Calculated properties

clean Cu(111), reaction Rh(acac)3 → Rh(acac)2* + acac* (Rh(acac)3 = tris(acetylacetonato)rhodium), 1.48 nm² cell by RPBE//r2SCAN+rVV10 (remark: not checked against measurements) → E(adsorbed products) − E(separated reactants), with the surface annealed 2.24 eV
amorphous MoO3 with 4.1 OH/nm² (model of the native oxide on Mo), tetrakis(dimethylamido)hafnium adsorbed on a full inhibitor layer of butylphosphonic acid (bound by BuPO3H2 + OH* → PC4H10O3* + H2O; 3.4 per nm²), 1.46 nm² cell, gas at 10 Pa by transition-state theory on r2SCAN+rVV10 (remark: not checked against measurements; its electronic state is in doubt; one patch of a glass that a learned potential made; with estimated vibrations) → log10 of the equilibrium fractional coverage by the intact molecule at 250 °C, ignoring reactions -4.5
clean Ru(0001), reaction Hf(NMe2)4 → C8H23HfN4* + H* (by C-H scission; Hf(NMe2)4 = tetrakis(dimethylamido)hafnium) at a full inhibitor layer of diethyl disulfide (bound by Et2S2 → 2 C2H5S*; 2.5 per nm²), less one molecule per cell,, 1.57 nm² cell, gas at 10 Pa by transition-state theory on optB88-vdW//r2SCAN+rVV10 (remark: not checked against measurements; an unconfirmed saddle; assumes that the H is carried off; no path to this product was searched; with estimated vibrations) → log10 of the net rate per site in s⁻¹ at 150 °C, ignoring competing reactions 1.2, log10 of the net rate per site in s⁻¹ at 250 °C, ignoring competing reactions -0.3, log10 of the net rate per site in s⁻¹ at 350 °C, ignoring competing reactions -1.3
clean TiN(100) surface, reaction Ru(acac)2(CO)2 → C12H13O6Ru* + H* (by C-H scission, with the H going to the surface's N; Ru(acac)2(CO)2 = bis(acetylacetonato)dicarbonylruthenium) at a full inhibitor layer of bis(dimethylamino)dimethylsilane (bound by SiMe2(NMe2)2 → SiC4H12N* + C2H6N*; 1.1 per nm²), less one molecule per cell,, 1.78 nm² cell, gas at 10 Pa by transition-state theory on optB88-vdW//r2SCAN+rVV10 (remark: not checked against measurements; the product can fall back, so it assumes a further step that takes 1 s; with estimated vibrations) → log10 of the net rate per site in s⁻¹ at 150 °C, ignoring competing reactions -13.2, log10 of the net rate per site in s⁻¹ at 250 °C, ignoring competing reactions -10.8, log10 of the net rate per site in s⁻¹ at 350 °C, ignoring competing reactions -9.1
Ru(0001) surface covered by disordered RuO2 with 3.8 OH/nm² (Ru native-oxide model), reaction Hf(NEtMe)4 → C12H31HfN4* + H* (by C-H scission; Hf(NEtMe)4 = tetrakis(ethylmethylamido)hafnium), 1.57 nm² cell by rev-vdW-DF2//r2SCAN+rVV10 (remark: r2SCAN+rVV10 missed its lab check on barriers; a lower, reacted state exists; a structure isn't fully relaxed; includes a change of the surface's moments; includes a rearrangement of the surface; its electronic state is in doubt; one patch of a glass that a learned potential made) → activation barrier from the adsorbed state 0.07 eV
amorphous SiO2 surface with a Si-CH3 density of 4.1 nm⁻², reaction Mo(PhEt)2 → Mo(PhEt)* + PhEt (Mo(PhEt)2 = bis(ethylbenzene)molybdenum), 1.45 nm² cell, gas at 10 Pa by transition-state theory on r2SCAN+rVV10 (remark: this method missed its lab check on sticking probabilities; a higher saddle may lie on the way; a lower path may exist; an unconfirmed saddle; from a constrained structure, not a true saddle; may include the release of crowding strain; one patch of a glass that a learned potential made; the slab may have a lower form) → log10 of the net rate per site in s⁻¹ at 150 °C, ignoring competing reactions -22.0, log10 of the net rate per site in s⁻¹ at 250 °C, ignoring competing reactions -16.9, log10 of the net rate per site in s⁻¹ at 350 °C, ignoring competing reactions -13.4, log10 of the net rate per site in s⁻¹ at 450 °C, ignoring competing reactions -10.9
bare (100)-oriented Ge surface reconstructed into a p(2×2) pattern of tilted dimers, reaction PH2(tBu) → PH(tBu)* + H* (PH2(tBu) = (tert-butyl)phosphine), 1.28 nm² cell by optB88-vdW//r2SCAN+rVV10 (remark: not checked against measurements) → reaction energy from the separated reactants to the adsorbed products -1.45 eV
amorphous Al2O3 carrying chemisorbed O-Ru(EtCp)* (from Ru(EtCp)(dmpd) + O-H*, Hdmpd eliminated), 7.2 OH per nm², reaction Ru(EtCp)* + H2 → RuH(EtCp)* + H* (with that H on an atom that held the fragment), 1.11 nm² cell, gas at 10 Pa by transition-state theory on ωB97M-V//r2SCAN+rVV10 (remark: not checked against measurements; a bond of the adsorbed molecule is much longer than in the gas; one patch of a glass that a learned potential made; the product can fall back, so it assumes a further step that takes 1 s; the slab has a lower form) → log10 of the net rate per site in s⁻¹ at 150 °C, ignoring competing reactions -13.2, log10 of the net rate per site in s⁻¹ at 250 °C, ignoring competing reactions -12.7, log10 of the net rate per site in s⁻¹ at 350 °C, ignoring competing reactions -12.4, log10 of the net rate per site in s⁻¹ at 450 °C, ignoring competing reactions -12.1